Simulation summary

Crystal & Symmetry & Method & E_form [eV per atom] \\
\hline
Al4PtCeGe2 & R-3m, No. 166 & r²SCAN & -0.75 \\